Computed values

triclinic C6H6AlIO2 (space group P-1, no. 2) by r²SCAN+D3(BJ) (remark: doubtful) -> directional harmonic mean hole mass ⟨1/mh*⟩⁻¹ 2.592 m₀
triclinic C4H5BrClN3 (space group P-1, no. 2) by r²SCAN+rVV10 (remark: doubtful) -> directional harmonic mean hole mass ⟨1/mh*⟩⁻¹ 1.566 m₀
Cs5AuO2Se (space group P4/mmm) by DFT (LDA) (remark: doubtful) -> directional harmonic mean hole mass ⟨1/mh*⟩⁻¹ 1.541 m₀
BeHgSnSe4 (space group I-4) by MN15-L -> directional harmonic mean hole mass ⟨1/mh*⟩⁻¹ 0.316 m₀